{"formula": "amorphous SiO2 with 4.1 OH per nm²", "case": "band of the bend of OH bonded to Si (the lower in wavenumber of 2 such; 2 modes per cell) at the reacting site after the step O-H* + SiMe3(OEt) → O-SiMe2(OEt)* + CH4, 1.5 nm² cell", "xc": "DFT-PBEsol", "remark": "not checked against measurements; one small patch, and a learned potential made the glass; the product may have lower forms; rough, from few k-points", "IR intensity per cell summed over both in-plane directions [km/mol]": 21}
{"formula": "NH₂/NH-terminated β-Si₃N₄(0001) (6.0 NH₂ nm⁻², 6.0 NH nm⁻²)", "case": "band of the skeletal bend at C bonded to three C and N (mixed with the skeletal bend at Mo bonded to four N; rock of CH3 bonded to C; one mode per cell) at the reacting site after the step N-H* + Mo(NtBu)2(NMe2)2 → N-Mo(NtBu)2(NMe2)* + HNMe2, 1.5 nm² cell", "xc": "DFT-PBEsol", "remark": "not checked against measurements; the product may have lower forms", "out-of-plane IR intensity per cell [km/mol]": 0.4}
{"formula": "bare Ge(100), with buckled dimers (p(2×2))", "case": "band of the skeletal bend at N bonded to two C and Ge (mixed with the Ge-N stretch of N bonded to two C and Ge; skeletal bend at Ge bonded to three Ge and N; one mode per cell) at the reacting site after the step Hf(NMe2)4 → Hf(NMe2)3* + NMe2*, 1.3 nm² cell", "xc": "rev-vdW-DF2", "remark": "not checked against measurements; the product may have lower forms", "out-of-plane IR intensity per cell [km/mol]": 1.6}
{"formula": "bare Mo(110)", "case": "band of the wag of H bonded to Mo and Si (the lower in wavenumber of 2 such; one mode per cell) at the reacting site before the step SiH2Cl* → SiH2* + Cl* (earlier: SiH2Cl2 dissociates at its bond to Cl), 1.1 nm² cell", "xc": "DFT-PBEsol", "remark": "not checked against measurements", "out-of-plane IR intensity per cell [km/mol]": 0.0}
{"formula": "amorphous InGaZnO4 with 6.9 OH per nm²", "case": "band of the symmetric Ga-O stretch of OH bonded to Ga and W (mixed with the bend of OH bonded to Ga and W; one mode per cell) at the reacting site after the step O-WF5* + H2O → O-WF4(OH)* + HF (earlier: WF6 binds at O-H and loses F as HF), 1.2 nm² cell", "xc": "DFT-PBEsol", "remark": "not checked against measurements; one small patch, and a learned potential made the glass; the product may have lower forms; rough, from few k-points", "IR intensity per cell summed over both in-plane directions [km/mol]": 160}
{"formula": "otherwise H-terminated Si(001)-2×1", "case": "band of the symmetric Si-H stretch of SiH3 bonded to Ge (one mode per cell) at the reacting site after the step SiH3CH3(g) → SiH3* + CH3* (at the two atoms of one dimer (bare Si and bare Ge)), 2.4 nm² cell", "xc": "DFT-PBEsol", "remark": "not checked against measurements; the product may have lower forms; rough, from few k-points", "IR intensity per cell summed over both in-plane directions [km/mol]": 20}
{"formula": "Ru(0001) with no preadsorbed species", "case": "band of the C-H stretch of CH2 bonded to C and two Ru (the higher in wavenumber of 2 such; 2 modes per cell) at the reacting site after the step Et* → CH2=CH2* + H* (earlier: Et is adsorbed alone), 1.0 nm² cell", "xc": "DFT-PBEsol", "remark": "not checked against measurements; the product may have lower forms", "out-of-plane IR intensity per cell [km/mol]": 0.1}
{"formula": "hydroxylated monoclinic HfO₂(001) slab carrying 7.6 bridging OH groups per square nanometer", "case": "band of the O-H stretch of OH bonded to two Hf (one mode per cell) at the reacting site after the step O-H* + MoO2Cl2 → O-MoO2Cl* + HCl, 1.1 nm² cell", "xc": "DFT-PBEsol", "remark": "not checked against measurements; the product may have lower forms; rough, from few k-points", "IR intensity per cell summed over both in-plane directions [km/mol]": 8.7}
{"formula": "adsorbate-free GaN(10-10)", "case": "band of the symmetric N-C stretch of CH3 bonded to N (mixed with the rock of CH3 bonded to N; one mode per cell) at the reacting site after the step SiMe3(NMe2) → SiMe3* + NMe2*, 1.0 nm² cell", "xc": "r2SCAN+rVV10", "remark": "not checked against measurements; the product may have lower forms", "out-of-plane IR intensity per cell [km/mol]": 12}
{"formula": "hydroxylated monoclinic ZrO2(001), with 7.5 bridging OH per nm²", "case": "band of the bend of OH bonded to two Zr (the 2nd highest in wavenumber of 4 such; 4 modes per cell), 1.1 nm² cell", "xc": "rev-vdW-DF2", "remark": "not checked against measurements", "out-of-plane IR intensity per cell [km/mol]": 79}
{"formula": "hydroxylated α-Al2O3(0001), with 15.3 bridging OH per nm²", "case": "band of the symmetric C-H stretch of CH3 bonded to C (one mode per cell) at the reacting site after the step O-H* + Si(nPr)Cl3 → O-Si(nPr)Cl2* + HCl, 1.4 nm² cell", "xc": "DFT-PBEsol", "remark": "not checked against measurements; the product may have lower forms; rough, from few k-points", "IR intensity per cell summed over both in-plane directions [km/mol]": 26}
{"formula": "bare Ir(111)", "case": "band of the antisymmetric Ir-O stretch of O bonded to three Ir (2 modes per cell) at the reacting site after the step OH* → O* + H* (earlier: OH is adsorbed alone), 1.0 nm² cell", "xc": "DFT-PBEsol", "remark": "not checked against measurements; the product may have lower forms", "out-of-plane IR intensity per cell [km/mol]": 0.0}